Compound, Symmetry, Method, Root-mean-square displacement of Te along one axis at 298 K by r2SCAN with dispersion forces [Å]
MgZn2Te3, Cc, "r2SCAN+rVV10, harmonic", 0.1151
BaAg4Te3, P4/mmm, "r2SCAN+rVV10, harmonic", 0.1588
AgMg2GaTe4, I-42m, "r2SCAN+rVV10, harmonic", 0.1279
LiCuGa2Te4, I-4, "r2SCAN+rVV10, harmonic", 0.1129